{"compound": "gaseous HfCl3(SMe)", "system": "name: trichloro(methanethiolato)hafnium", "method": "binary-encounter-Bethe (BEB) theory on Hartree-Fock orbitals with an ωB97M-V threshold", "remark": "not checked against measurements; Hartree-Fock's electronic state may differ from DFT's", "total electron-impact ionization cross section Q_ion(10 eV) [Å²]": 0.0376, "total electron-impact ionization cross section Q_ion(12 eV) [Å²]": 0.431, "total electron-impact ionization cross section Q_ion(15 eV) [Å²]": 2.21, "total electron-impact ionization cross section Q_ion(20 eV) [Å²]": 6.84, "total electron-impact ionization cross section Q_ion(30 eV) [Å²]": 12.9, "total electron-impact ionization cross section Q_ion(50 eV) [Å²]": 17.6}